DFT results

gaseous Mo((CH3)3CNH)((CH3)3CN)(NH2)Cl2 by ωB97X-D3(BJ) -> molecular dipole moment 8.13 D
gaseous Hf(SiF2I)I3 by ωB97X-D3(BJ) -> molecular dipole moment 0.57 D